Calculated properties

Formula	System	Theory	Remark	Result
α-Al2O3(0001) originally bare, then O → 2 F substitution at 7.3 per nm²	recoil ejection of AlF from the surface, kick along the outward normal to the group AlF as a whole with ligands that it shared with its neighbours, which has 2 Al-O, 3 Al-F and 1 F-Al bonds to the surface and whose Al lies 1.30 Å below the highest atom, 1.37 nm² cell at 0 K, one trajectory after a recoil of 8.921 eV, the departing fragment being the kicked atoms with any ligands that hung on them, less any that have broken away	r2SCAN molecular dynamics	may be off, as the trajectory didn't conserve energy well	vertical rise of the escaping fragment at 119.73 fs 3.53 Å; vertical rise of the escaping fragment at 210.29 fs 4.00 Å
clean β-Si3N4 (0001) surface after reconstruction	recoil ejection of Si from the surface, kick along the outward normal to the Si atom, which has 3 Si-N bonds to the surface and lies 0.66 Å below the highest atom, 1.50 nm² cell at 0 K, one trajectory after a recoil of 17.81 eV, the departing fragment being the kicked atoms with any ligands that hung on them, less any that have broken away	r2SCAN molecular dynamics	-	vertical rise of the escaping fragment at 4.96 fs 0.54 Å; vertical rise of the escaping fragment at 10.27 fs 1.07 Å; vertical rise of the escaping fragment at 14.92 fs 1.52 Å; vertical rise of the escaping fragment at 20.92 fs 2.05 Å; vertical rise of the escaping fragment at 27.77 fs 2.58 Å; vertical rise of the escaping fragment at 34.46 fs 3.01 Å
amorphous HfO2 with 6.7 OH per nm², then with OH replaced by F at 0.8 per nm²	recoil ejection of HfF from the surface, kick along the outward normal to the group HfF as a whole, which has 6 Hf-O bonds to the surface and whose Hf lies 1.67 Å below the highest atom, 1.19 nm² cell at 0 K, one trajectory after a recoil of 15.4 eV, the departing fragment being the kicked atoms with any ligands that hung on them, less any that have broken away	r2SCAN molecular dynamics	may be off, as the trajectory didn't conserve energy well; a learned potential made the glass	vertical rise of the escaping fragment at 13.3 fs 0.50 Å; vertical rise of the escaping fragment at 28.3 fs 1.02 Å; vertical rise of the escaping fragment at 44.8 fs 1.52 Å; vertical rise of the escaping fragment at 64.3 fs 2.04 Å; vertical rise of the escaping fragment at 82.3 fs 2.51 Å; vertical rise of the escaping fragment at 107.8 fs 3.02 Å